amorphous SiO2 with 4.1×10¹⁴ OH/cm², acetic acid adsorbed, 1.45 nm² cell by ωB97M-V//r²SCAN+rVV10 (remark: not checked against measurements; one patch of a glass that a learned potential made; the slab has a lower form) -> molecular adsorption energy (negative if bound) -1.06 eV